ordered Sn₀.₅Ge₀.₅SSe, two-dimensional crystal / DFT (PBE) / E_vac − E_CBM: 5.60 eV
MgGeN2 [P3m1] / DFT-LDA (remark: doubtful; without LO-TO splitting) / ω_max(Γ): 836 cm⁻¹